First-principles data

The band of the symmetric C-H stretch of CH3 bonded to Si (3 modes per cell) at the reacting site after the step O-H* + SiMe3(NMe2) → O-SiMe3* + HNMe2 on (2×1)-reconstructed Si(100) surface with each dimer capped by one OH and one H and all OH on the same side of the row (lateral cell size 1.2 nm²) was studied in rev-vdW-DF2 (remark: not checked against measurements; the product may have lower forms), where its IR intensity per cell with the field normal to the surface equals 3.2 km/mol. Within rev-vdW-DF2, the band of the bend of CH bonded to two C and Ru (mixed with the C-C stretch of CH bonded to two C and Ru; the 3rd highest in wavenumber of 5 such; 2 modes per cell) at the reacting site after the step O-H* + Ru(EtCp)(dmpd) → O-Ru(EtCp)* + Hdmpd (dmpd = 2,4-dimethylpentadienyl) on (101) surface of α-cristobalite SiO2 with 4.9 Q³ silanols/nm² (lateral cell size 1.6 nm²) (remark: not checked against measurements; the product may have lower forms) is found to have an IR intensity per cell with the field normal to the surface of 0.9 km/mol. The band of the S-H stretch of SH2 bonded to Zn (mixed with the S-H stretch of SH bonded to Zn; the highest in wavenumber of 6 such; one mode per cell) on zinc-blende ZnS(110) with 1 ML of H2S (one per surface Zn), one-third dissociated into SH and H (lateral cell size 1.2 nm²) was studied in PBEsol (remark: not checked against measurements; rough, from few k-points), where its IR band intensity per simulation cell (sum over both field directions parallel to the surface) equals 16 km/mol. Within PBEsol, the band of the antisymmetric C-H stretch of CH3 bonded to N (the lower in wavenumber of 2 such; 2 modes per cell) at the reacting site after the step N-H* + Hf(NEtMe)4 → N-Hf(NEtMe)3* + HNEtMe on β-Si3N4(0001) with 6.0 NH2 and 6.0 NH per nm² (1.5 nm² cell) (remark: not checked against measurements; the product may have lower forms; rough, from few k-points) is found to have an IR band intensity per simulation cell (sum over both field directions parallel to the surface) of 41 km/mol.